| crystal | space group | functional | remark | result |
|---|---|---|---|---|
| CaLa5In6 | Cmmm | r2SCAN meta-GGA | - | reflectance (λ = 450 nm) 59 %; reflectance (λ = 550 nm) 64 %; reflectance (λ = 633 nm) 61 %; reflectance (λ = 650 nm) 60 % |
| monoclinic Y6SnSb5 | #12 | r2SCAN+rVV10 | - | principal EFG component Vzz at the Sn site 1.57 ×10²¹ V/m²; ηQ(Sn) 0.03 |
| orthorhombic YPt6Cu6 | #71 | r2SCAN meta-GGA | - | shortest Cu–Cu distance 2.48 angstrom; dNN(Pt–Cu) 2.56 angstrom; dNN(Y–Pt) 2.94 angstrom |
| Ca6As3P | P21/c | r2SCAN+rVV10 | - | number of 4s electrons per arsenic atom in filled states 1.8; occupied As 4s band center relative to the valence band maximum -9.16 eV; number of 4p electrons per arsenic atom in filled states 5.0; occupied As 4p band center relative to the valence band maximum -1.03 eV; number of 3p electrons per phosphorus atom in filled states 5.0; occupied P 3p band center relative to the valence band maximum -1.27 eV |
| orthorhombic ScNiSn2 | #63 | r2SCAN meta-GGA | - | V/N 19.5 Å³/atom |
| orthorhombic RhRuO4 | #65 | r2SCAN meta-GGA | - | (ρλ)_max (worst transport axis) 68.3 ×10⁻¹⁶ Ω m² |
| tetragonal Cs4BiSbCl12 | #141 | r2SCAN+rVV10 shifted to the HSE06 gap | - | long-wavelength index of refraction 1.91; ε∞ 3.66; refractive index at 589 nm 1.78; Δn (long-wavelength limit) 0.025; birefringence at 589 nm 0.043; absorption threshold for vertical transitions at α = 1 μm⁻¹ 1.41 eV |
| cubic Sc6Al2O | #225 | r2SCAN meta-GGA | - | dNN(Sc–O) 2.20 angstrom; dNN(Sc–Al) 3.12 angstrom |
| cubic BaLaFeTiO6 | #216 | r2SCAN+U | - | electron DOS mass mde 7.6 m_e; effective density of states at the conduction band edge at 300 K 5.2e+20 cm⁻³; energy of the next same-spin conduction band above the lowest conduction band 0.00 eV; hole effective mass mh* 1.1 m_e; hole DOS effective mass 2.4 m_e; effective density of states in the valence band at 300 K 9.5e+19 cm⁻³ |
| monoclinic La3Ir2Ge4 | #12 | r2SCAN meta-GGA | - | N_5d(EF) of La in states/(eV·La atom) 0.59; N_4f(EF) of La in states/(eV·La atom) 0.074; N_5d(EF) of Ir in states/(eV·Ir atom) 0.31; N_4s(EF) of Ge in states/(eV·Ge atom) 0.022; N_4p(EF) of Ge in states/(eV·Ge atom) 0.18 |
| monoclinic Ba4Pt2Ga3 | #12 | r2SCAN meta-GGA | - | density of states at the Fermi energy including spin-orbit interaction 0.56 per eV per atom |
| hexagonal Ce3AgSiS7 | #173 | HSE06 hybrid DFT | - | calculated Eg 2.73 eV |
| orthorhombic Sc3HfSb4 | #65 | r2SCAN+rVV10 | - | average Sc Bader charge 1.56 e; average Hf Bader charge 1.61 e; average Sb Bader charge -1.57 e |
| orthorhombic Bi3InTe6 | #36 | r2SCAN+rVV10 | - | ΔE_hull 111 meV atom⁻¹; cohesive energy per atom 2.73 eV/atom; mass density 7.12 g cm⁻³; formation energy with SOC -0.131 eV/atom |
| monoclinic C10H13N5OS | #5 | r2SCAN+rVV10 shifted to the HSE06 gap | - | long-wavelength index of refraction 1.81; ε∞ 3.27; refractive index at 589 nm 1.86; Δn (long-wavelength limit) 0.349; birefringence at 589 nm 0.399; Abbe number 22 |
| βII-Li2ZnSiO4 | - | r2SCAN meta-GGA | - | electron m* (∥ a) 0.41 m_e; electron m* (∥ c) 0.48 m_e; conduction-band effective mass along b 0.52 m_e |
| Mg3Pd4Sn2 | P-3m1 | r2SCAN meta-GGA | - | average volume of magnesium atoms by Bader partitioning 6.0 Å^3; average volume of palladium atoms by Bader partitioning 23.3 Å^3; average volume of tin atoms by Bader partitioning 21.4 Å^3 |
| inverse Heusler TiFe2Co | - | r2SCAN meta-GGA | - | bare Drude plasma energy 4.30 eV; first (lowest) plasmon energy 15.20 eV; solar absorptance αs (opaque) 42 %; daylight transmittance of a 10 nm film 16 %; interband ε2 averaged over 800–2500 nm 30 |
| triclinic MgMn2(PO4)2F2 | #1 | r2SCAN+U shifted to the HSE06 gap | - | long-wavelength index of refraction 1.75; ε∞ 3.08; refractive index at 589 nm 1.80; Δn (long-wavelength limit) 0.162; birefringence at 589 nm 0.184; Abbe number 18 |
| monoclinic DyCu(TeO3)2Cl | #14 | r2SCAN meta-GGA | - | electron effective mass at 2° from the a axis 33 m_e |
| orthorhombic YZrIr2Ga4 | #38 | r2SCAN meta-GGA | - | interband ε2 at 3 eV 14; interband ε2 at 5 eV 9.8 |
| Fr2MnBr4 | P21/m | HSE06 hybrid DFT | - | calculated minimum vertical gap between the valence and conduction bands 4.66 eV; calculated band-gap energy (incl. SOC) 4.59 eV |
| hexagonal Sr3SbN | #194 | r2SCAN+rVV10 | - | valence-band hole effective mass within the ab plane 0.61 m_e; effective hole mass along the crystallographic c axis 0.14 m_e |
| monoclinic C8H6N3NaO2 | #15 | r2SCAN+rVV10 | - | bulk modulus B 18 GPa |
| Bi3B7O12 | P-1 | r2SCAN meta-GGA | - | number of 2p electrons per oxygen atom in filled states 4.8; occupied O 2p band center relative to the valence band maximum -5.75 eV |
| NASICON Ti2(PO4)3 | - | r2SCAN meta-GGA | metallic, and in good metals electrons carry most of the heat | bulk/shear modulus ratio 2.19; speed of longitudinal sound waves 7.58 km s⁻¹; transverse elastic wave velocity vt 4.04 km s⁻¹; mean sound velocity vm 4.51 km s⁻¹; θD 561 K; minimum lattice thermal conductivity 1.5 W/m-K |
| monoclinic C12H8Cl2N2O2Os | #7 | r2SCAN+rVV10 shifted to the HSE06 gap | - | long-wavelength index of refraction 1.90; ε∞ 3.62; refractive index at 589 nm 1.98; Δn (long-wavelength limit) 0.200; birefringence at 589 nm 0.239; Abbe number 13 |
| Zr2Mo3Si4 | Pnma | r2SCAN meta-GGA | - | number of 4d electrons per zirconium atom in filled states 3.2; mean energy of the filled zirconium 4d states measured from the Fermi level -2.92 eV; number of 4d electrons per molybdenum atom in filled states 5.5; mean energy of the filled molybdenum 4d states measured from the Fermi level -2.94 eV; number of 3p electrons per silicon atom in filled states 2.8; mean energy of the filled silicon 3p states measured from the Fermi level -4.09 eV |
| α-Sr2P2O7 | - | r2SCAN + SOC | - | hole-band spin splitting 0.00 meV; valence-band spin-splitting coefficient α 0.00 eV Å; CB spin splitting 0.00 meV; coefficient α of the linear-in-k spin splitting in the conduction band 0.00 eV Å |
| tetragonal Pd5SbP | #123 | r2SCAN meta-GGA | metallic, and in good metals electrons carry most of the heat | bulk/shear modulus ratio 4.33; speed of longitudinal sound waves 4.55 km s⁻¹; transverse elastic wave velocity vt 1.91 km s⁻¹; mean sound velocity vm 2.16 km s⁻¹; θD 257 K; minimum lattice thermal conductivity 0.74 W/m-K |
| orthorhombic Na2IrH5 | #62 | r2SCAN meta-GGA | - | m*h,b 10 m_e; effective hole mass along the crystallographic c axis 19 m_e; hole effective mass along the a axis 24 m_e |
| Na2Sc2PaS6 | C2/m | r2SCAN meta-GGA | - | absolute local spin moment on Pa including SOC 0.78 μ_B; net spin moment with SOC 0.93 μB per formula unit |